crystal & symmetry & theory & remark & magnetic moment [μB/atom] \\
\hline
Mg11Al2O2(NH)2(CN2)9Cl2 & P-3m1 & r2SCAN+rVV10 & - & 0.00 \\
Zn6Sc5N9 & P-3m1 & r2SCAN meta-GGA & - & 0.00 \\
MgTc2O8 & P-3m1 & r2SCAN meta-GGA & - & 0.00 \\
ThAs3N & P21/m, No. 11 & r2SCAN+rVV10 & - & 0.00 \\
AlInF4 & P4/mbm, No. 127 & HSE06 hybrid DFT & - & 0.00 \\
AgCs2SbTe4 & Fddd, No. 70 & r2SCAN+rVV10 & - & 0.00 \\
Au2Ir2Ti3C2 & P-3m1, No. 164 & r2SCAN meta-GGA & - & 0.00 \\
Al2PdNi5 & P4/mmm, No. 123 & r2SCAN meta-GGA & - & 0.21 \\
Rb2Zn3O4 & C2/c & r2SCAN meta-GGA & - & 0.00 \\
Ag3Pt5Mg & P31m, No. 157 & r2SCAN meta-GGA & - & 0.00 \\
InAg2Y & Fm-3m, No. 225 & r2SCAN meta-GGA & - & 0.00 \\
Nb2CeC3 & P-3m1, No. 164 & GGA-PBEsol & - & 0.00 \\
zinc silicon arsenide (ZnSiAs2) & Pna21, No. 33 & r2SCAN meta-GGA & - & 0.00 \\
W16Zr8O63Se & R3, No. 146 & r2SCAN meta-GGA & - & 0.00 \\
Mn2AlB & P63/mmc & r2SCAN meta-GGA & - & 0.00 \\
natisite-type TiNa2GeO5 & - & r2SCAN meta-GGA & - & 0.00 \\
TcAs2 & Pnnm & optB88-vdW & - & 0.00 \\
CuK3GeSi3 & Pmn21, No. 31 & r2SCAN meta-GGA & - & 0.00 \\
Os2B3 & Imm2, No. 44 & r2SCAN meta-GGA & - & 0.00 \\
Sc7O6N2 & P-1, No. 2 & r2SCAN meta-GGA & - & 0.00 \\
Cd4Ag2Cs & I4/mcm, No. 140 & r2SCAN+rVV10 & - & 0.00 \\
Hf7CaS12 & C2/m, No. 12 & r2SCAN meta-GGA & - & 0.00 \\
Ti12Li6Na2B32I & R-3m, No. 166 & r2SCAN meta-GGA & - & 0.00 \\
Ta3Bi2Rb2CsO12 & R-3m, No. 166 & r2SCAN meta-GGA & - & 0.00 \\
MgZn4Al10O20 & R3m & r2SCAN meta-GGA & - & 0.00 \\
Nb4ZnS8 & P63/mmc, No. 194 & r2SCAN meta-GGA & - & 0.00 \\
Si9C9F & P-3m1, No. 164 & r2SCAN+rVV10 & - & 0.00 \\
GaHo4SbS9 & Aea2, No. 41 & HSE06 hybrid DFT & 4f moments left out & 0.00 \\
GaInCu2Te4 & I-42m, No. 121 & HSEsol & - & 0.00 \\
ZnBeSi2N4 & Pna21 & r2SCAN meta-GGA & - & 0.00 \\
Ru7IrO16 & Immm & r2SCAN meta-GGA & - & 0.03 \\
Zr2Hf2CsN5 & P63/mmc, No. 194 & r2SCAN+rVV10 & - & 0.00 \\